Q: What does PBEsol give for Zr diffusion along the Σ7 (21-30)[0001] symmetric tilt grain boundary in hcp Ru (remark: the same calculation in r2SCAN missed its lab check)?
A: The segregation energy from the energetically most favorable site in bulk ruthenium (negative if exothermic) is -2.24 eV.